Task: estimate the rev-vdW-DF2 result for the dissociation of adsorbed SiCl2F2 into adsorbed SiClF2 and Cl on the Co/Si-terminated CoSi2(110) surface.
Answer: Si-Cl distance in the transition state (breaking bond) 2.13 Å, magnitude of the transition state's imaginary frequency (rigid slab) 111 cm-1, net Bader charge on the adsorbate in the transition state -0.24 e and zero-point correction to the forward barrier -0.02 eV

Task: estimate the rev-vdW-DF2 result for the reaction SiCl* → Cl* + Si* on Ni-terminated δ-Ni2Si(100) (axes b < a < c) precovered with 15.3 Si per nm² (slab cell with a surface area of 1.05 nm²) (remark: the barrier may be too high, as the path starts above the reactants' lowest state).
Answer: Si-Cl distance in the transition state (breaking bond) 2.51 Å, magnitude of the transition state's imaginary frequency (rigid slab) 72 cm-1, net Bader charge on the adsorbate in the transition state -0.23 e and zero-point correction to the forward barrier -0.04 eV

Task: estimate the rev-vdW-DF2 result for the dissociation of adsorbed SiClF3 into adsorbed SiF3 and Cl on the Si/Ti-terminated Ti5Si3(0001) surface (remark: the program warned about an electronic state).
Answer: Si-Cl distance in the transition state (breaking bond) 4.12 Å, magnitude of the transition state's imaginary frequency (rigid slab) 71 cm-1, net Bader charge on the adsorbate in the transition state -1.53 e and zero-point correction to the forward barrier -0.01 eV

Q: What does rev-vdW-DF2 give for the reaction SiHCl3* → SiHCl2* + Cl* on Si-terminated IrSi(011) (axes b < a < c) precovered with 2.5 CH2CHCH2 per nm² (slab cell with a surface area of 1.57 nm²) (remark: the barrier may be too high, as the path starts above the reactants' lowest state; the layer rearranges into a higher form than its reference, and a lower one may exist; the saddle is mainly another motion than the bond's breaking; further bonds break past the saddle)?
A: The Si-Cl distance in the transition state (breaking bond) is 2.13 Å, the magnitude of the transition state's imaginary frequency (rigid slab) is 127 cm-1, the net Bader charge on the adsorbate in the transition state is -0.16 e and the zero-point correction to the forward barrier is -0.07 eV.

Q: What does rev-vdW-DF2 give for the reaction Si2Cl6* → SiCl2SiCl3* + Cl* on Si-terminated NbSi2(10-12) precovered with 13.7 Si per nm² (1.53 nm² cell) (remark: the layer has a lower arrangement that the search missed)?
A: The Si-Cl distance in the transition state (breaking bond) is 2.21 Å, the magnitude of the transition state's imaginary frequency (rigid slab) is 42 cm-1, the net Bader charge on the adsorbate in the transition state is -0.46 e and the zero-point correction to the forward barrier is -0.03 eV.